a-Ta2O5:OH (4.7 per nm²) with Mo(cht)(CO)2* from the Mo(cht)(CO)3 → Mo(cht)(CO)2* + CO step, H2 adsorbed, surface cell area 1.27 nm² | r²SCAN+rVV10 (remark: one patch of a glass that a learned potential made; the slab has a lower form) | closest approach of the molecule's H to any surface Ta atom 2.62 Å | adsorbate net charge from Bader analysis 0.01 e